Task: estimate the PBEsol result for the (110) surface of TiPdNiSn (F-43m) (8.8 Å film).
Answer: work function 4.5 eV

Task: estimate the r2SCAN result for the (1 0 0) face of Rb2NiH4 (I4/mmm, No. 139) (14.6 Å film).
Answer: surface energy σ 0.3 J/m²

Q: What does HSE06 give for the (11-20) face of SrCaCu2As2 (P-3m1, No. 164) (4.2 Å film)?
A: The surface energy σ is 0.9 J/m².

Task: estimate the N12-SX result for the (1 0 0) face of Zn2AlNO2 (Cmc21, No. 36) (4.7 Å film).
Answer: computed band gap Eg 3.6 eV

Task: estimate the r2SCAN result for neutral Cu_i in CaMg2Cu2 (I4/mmm, No. 139) (25-atom cell, from the pure elements).
Answer: ΔEf 1.1 eV

Q: What does MS0 give for the (100) surface of In4AlP4Sb (I-4m2) (8.4 Å film) (remark: doubtful: it includes the strain energy of another functional's geometry)?
A: The surface energy σ is 0.6 J/m².

Q: What does HISS give for the (0 1 0) face of Ga5P2AsSb2 (Imm2, No. 44) (8.1 Å film)?
A: The computed band gap Eg is 1.4 eV.

Task: estimate the r²SCAN+D3(BJ) result for the (10-10) face of BaPdIn (P-62m, No. 189) (20.1 Å film).
Answer: average DOS within approximately ±0.2 eV of the Fermi level 0.514 states/eV per atom

Task: estimate the HSE06 result for O_F in Cs4HF3 (Pm-3m, No. 221) (1 in 12) (remark: doubtful: it includes the strain energy of another functional's geometry).
Answer: substitution energy E_sub 4.1 eV

Task: estimate the HSE06 result for a (001)-oriented film of WMoIrAg (about 10 Å thick (on the ordered crystal's own axes), with Ta for the outermost Mo).
Answer: average DOS within approximately ±0.2 eV of the Fermi level 0.442 states/eV per atom

Q: What does HSE06 give for PtBi2 (P-3m1, No. 164)?
A: The average DOS within approximately ±0.4 eV of the Fermi level is 0.492 states/eV per atom.

Q: What does r2SCAN give for NbPd2 (Immm, No. 71)?
A: The average DOS within approximately ±0.4 eV of the Fermi level is 0.602 states/eV per atom.

Q: What does MS1 give for Lu_Nb in L12 NbRu3 (1 in 8)?
A: The average DOS within approximately ±0.4 eV of the Fermi level is 1.106 states/eV per atom.

Q: What does r2SCAN give for the (010) surface of LaVOSe2 (C2/m) (5.8 Å film)?
A: The magnetization M is 0.3 μ_B/atom.

Q: What does PBEsol give for Mg5La4Y (P4/mmm, No. 123)?
A: The compression modulus is 38 GPa.

Task: estimate the HSE06 result for La5Cu4P4O4Cl2 (I4/mmm, No. 139).
Answer: average DOS within approximately ±0.4 eV of the Fermi level 0.141 states/eV per atom